cubic ZnSe(110) covered by monoclinic YTaO₄(001)
functional: r2SCAN+rVV10 with HSE06 band edges
valence band discontinuity ΔEv (positive if higher in YTaO₄): -2.75 eV
conduction band discontinuity ΔEc (positive if higher in YTaO₄): 0.54 eV

tetragonal CuGaTe₂(103) covered by monoclinic Al₂O₃(100)
functional: r2SCAN+rVV10 with HSE06 band edges
valence band discontinuity ΔEv (positive if higher in Al₂O₃): -3.13 eV
conduction band discontinuity ΔEc (positive if higher in Al₂O₃): 2.31 eV